DFT results

Ge2Si [C2/m, #12] (biaxially strained by +1% in the (001) plane) was studied in GFN1-xTB (tight binding), where its min. optical phonon freq. at Γ (imag. as negative) equals 72.66 cm⁻¹.
Mn3Ni2PtSb3 [P3m1, #156] was studied in LDA (VWN), where its DOS near E_F (about ±0.2 eV) equals 0.250 states/eV per atom, its spin polarisation of the electronic states near the Fermi level equals 93.12 % and its maximum spin magnetic moment on a single atom equals 3.592 μ_B.
Within DFT-PBE, O6PbSrZr2 [Pmm2, #25] is found to have a d_max from Pb to its first coordination shell of 2.543 angstrom.
Within PET-OMAD-S (machine-learned potential), As3Ga2In4N3 [Cm, #8] is found to have an incompressibility of 84 GPa.
Within rigid-ion Morse (force field), 2H-CuO2Sc (+2.4% biaxial (10-10) strain at constant perpendicular cell length) is found to have a min. optical phonon freq. at Γ (imag. as negative) of 35.17 cm⁻¹.
Within SevenNet-0 (machine-learned potential), ordered Sn0.5Ge0.5C7 [Amm2, #38] is found to have a formation energy from the elements of 0.80 eV/atom.
Within AM05, AgBi2InO7 [I-4m2, #119] (at 2.5 GPa) is found to have a DOS near E_F (about ±0.4 eV) of 0.231 states/eV per atom.
CMoNTi3 [Imm2, #44] was studied in DFT-PBE, where its DOS near E_F (about ±0.2 eV) equals 0.506 states/eV per atom.